First-principles data

Q: What does SevenNet-l3i5+D3(BJ) (machine-learned potential) give for a neutral Si-on-Ge antisite in GeSiN2O (Cm) (30-atom cell, from the pure elements)?
A: The defect formation energy is -2.7 eV.

Task: estimate the PBEsol result for PdNiSi2 (Pmn21).
Answer: volume 13 Å³/atom

Q: What does PBEsol give for an arsenic dopant on a germanium site in trigonal yttrium aluminum germanide YAl2Ge2 (No. 164) (sublattice concentration 1/12)?
A: The substitution energy is -0.1 eV.

Q: What does r²SCAN+D3(BJ) give for As substituting for P (next to 1 Mo, 4 Ta and 1 W) in Ta2WMoP4 (Amm2) (1 in 12) (remark: doubtful: it includes the strain energy of another functional's geometry)?
A: The substitution energy is 1.0 eV.

Q: What does HSE03 give for a sheet of Al2TeSe (R3m) (2 layers) (remark: doubtful)?
A: The electron affinity is 3.6 eV.

Q: What does PBEsol give for orthorhombic In3PAs2 (No. 20)?
A: The volume is 27 Å³/atom.

Task: estimate the PBEsol result for monoclinic KAgNa2Ti2O6 (No. 5).
Answer: hole mass (harmonic mean over directions) 2.012 m_e

Q: What does PBE+D3(BJ) give for an indium dopant on a tin site in monoclinic zirconium tin selenide ZrSnSe4 (No. 10) (sublattice concentration 1/4)?
A: The lattice constant a is 5.926 Å, the lattice constant b is 3.791 Å, the lattice constant c is 6.697 Å, the mean distance from the doped site to its 6 nearest neighbours is 2.781 Å and the change in volume per atom is -0.464 %.

Task: estimate the PBEsol result for monoclinic scandium aluminum indium nitride Sc4AlInN6 (No. 6).
Answer: density 5.127 g/cm³, mean distance to the nearest neighbour 2.185 Å, lattice constant a 5.417 Å, lattice constant b 3.151 Å, lattice constant c 7.699 Å and β of the conventional cell 90.53 °

Task: estimate the PET-MAD-S 1.6 (machine-learned potential) result for the (110) surface of Heusler LiPd2Ge (Fm-3m) (4.2 Å film).
Answer: surface energy 0.9 J/m2

Task: estimate the r2SCAN result for an ultrathin sheet of SnPtTeSSe2.
Answer: calculated widest gap near the Fermi level 1.172 eV and calculated gap between filled and empty levels 1.172 eV

Task: estimate the PBE0@PBE result for a trigonal GeSi3(11-20) slab (No. 156) (H-terminated 5.8 Å slab).
Answer: ionization energy 5.9 eV

Q: What does PBEsol give for an orthorhombic Ba2Si3Ge(010) slab (No. 44) (slab thickness = 7.1 Å)?
A: The surface energy is 0.8 J/m2.

Q: What does LDA give for the (001) surface of Ge6Si (C2/m) (9.2 Å film, hydrogen-capped)?
A: The calculated smallest direct gap is 0.985 eV.

Q: What does r2SCAN give for a L12-ordered Fe3Pt(111) slab (slab thickness = 8.6 Å)?
A: The work function is 4.9 eV.

Q: What does MACE-MPA-0 (machine-learned potential) give for the (010) surface of BeZn2S2Se (Imm2) (5.6 Å film)?
A: The surface energy is 0.5 J/m2.